Computed values

| Crystal | Space group | Functional | Volume per atom [Å3/atom] |
|---|---|---|---|
| ordered Al<sub>1.5</sub>Ga<sub>0.5</sub>O<sub>3</sub> | R3, rhombohedral | SevenNet-0 (machine-learned potential) | 9.1 |